DFT results

Pt2La3Si4 (No. 12), neutral Pt monovacancy (V_Pt), 27-atom host supercell, chemical potentials taken from the elemental phases; PET-MAD-S 1.6 (machine-learned potential); formation enthalpy 2.66 eV
SrIrIn2 (Cmcm), (001) surface, 4.0 Å film; HSE06 (remark: doubtful: it includes the strain energy of another functional's geometry); surface energy per unit area 0.92 J/m²
PdRh3Y4 (No. 123), Pt-for-Rh substitution (Pt_Rh) (site 3 of 3), 1/12 substitution; PBEsol; D(E) averaged from about 0.4 eV below to about 0.4 eV above EF 0.526 states/eV per atom
AlCs2H3F2 (No. 38); r²SCAN; isotropic shear modulus μ (Hill approximation) 14.62 GPa; E_Hill 36.19 GPa; formation energy referenced to the P4/mmm phases of Cs2AlF5 and Cs2AlH5 17.58 meV atom⁻¹; isotropic Poisson ratio (VRH) 0.238; polycrystalline longitudinal sound velocity 3.539 km/s; isotropic aggregate VS 2.076 km/s
bcc V, substitutional W atom (W_V), 1/32 substitution; r²SCAN; D(E) averaged from about 0.4 eV below to about 0.4 eV above EF 1.550 states/eV per atom
Ag4LaMg5 (No. 123); LDA; D(E) averaged from about 0.2 eV below to about 0.2 eV above EF 0.468 states/eV per atom
Pd6YCa (No. 123); r2SCAN+SOC; D(E) averaged from about 0.4 eV below to about 0.4 eV above EF 0.660 states/eV per atom
AlZnCuY3Mg3 (No. 174); HSE06; D(E) averaged from about 0.4 eV below to about 0.4 eV above EF 0.586 states/eV per atom
Ga6Ni2Co (No. 164), (10-10)-oriented surface, d_slab = 13.8 Å; HSE06; D(E) averaged from about 0.2 eV below to about 0.2 eV above EF 0.381 states/eV per atom
CuPt4Co3 (No. 123), (110)-oriented surface, d_slab = 3.8 Å; optB88-vdW; D(E) averaged from about 0.2 eV below to about 0.2 eV above EF 1.438 states/eV per atom; electron spin polarization in an energy window around EF -69.81 %; largest atomic spin magnetic moment 2.073 μ_B
Co2RuMo3Si3 (No. 156), (11-20)-oriented surface, d_slab = 5.9 Å; r²SCAN; work function 4.40 eV
Ga5N3As2 (No. 5); r²SCAN; ΔHf -0.36 eV/atom
ZnTlLiSe2 (No. 12), (010)-oriented surface, d_slab = 8.3 Å; LDA (remark: doubtful: it includes the strain energy of another functional's geometry); surface energy per unit area 0.47 J/m²
RhZr4Ge (No. 97), (100)-oriented surface, d_slab = 9.8 Å; HISS+SOC; calculated band gap 0.00 eV
AgNO3 (No. 18), (001)-oriented surface, d_slab = 5.1 Å; HSEsol; calculated band gap 4.36 eV
Al3Cu3Ir2 (No. 156), (11-20)-oriented surface, d_slab = 6.2 Å; r²SCAN; average nearest-neighbour interatomic distance 2.449 Å; distance between the top and bottom atomic planes of the slab 4.287 Å; smallest interatomic separation 2.353 Å